- EuCoO3 in Pnma, (001) surface, 10.5 Å film: CHGNet 0.3.0 (machine-learned potential) E<sub>surf</sub> 0.55 J/m2
- monoclinic C<sub>2</sub>GeSi<sub>4</sub> in Cm, no. 8: HSE06 density of states within about 0.4 eV of the Fermi energy 0.134 states/eV per atom
- rhombohedral ordered Ga<sub>0.2</sub>Al<sub>0.8</sub>As<sub>0.2</sub>Sb<sub>0.8</sub>(11-20) surface in R3m, no. 160, 8.6 Å thick: vdW-DF3-opt2 (remark: doubtful: it includes the strain energy of another functional's geometry) E<sub>surf</sub> 0.65 J/m2
- hexagonal NPdTi<sub>2</sub>(11-20) surface in P6<sub>3</sub>/mmc, no. 194, 7.4 Å thick: r2SCAN+D3(BJ)-ATM (remark: doubtful: it includes the strain energy of another functional's geometry) E<sub>surf</sub> 2.44 J/m2
- hexagonal C<sub>2</sub>GeV<sub>4</sub>Zn in P-6m2, no. 187, sulfur replacing carbon (S<sub>C</sub>), 1 in every 8 substituted: r2SCAN+SOC ΔE<sub>sub</sub> 1.16 eV
- trigonal AlGaInSb<sub>3</sub> in P3m1, no. 156, neutral fluorine interstitial (F<sub>i</sub>), supercell size: 36 atoms, reference: pure elements: OFR2 (remark: doubtful: it includes the strain energy of another functional's geometry) E<sub>form</sub> -3.05 eV
- Cd<sub>2</sub>Sr, (110)-oriented film, ~11 Å thick: PBEsol lattice parameter a 8.352 Å, b 9.409 Å, mean NN distance 3.037 Å, vertical distance between the top and bottom atoms 9.641 Å
- monoclinic SSb<sub>2</sub>W(010) surface in C2/m, no. 12, 4.8 Å thick: r2SCAN+SOC electron affinity (EA) 3.83 eV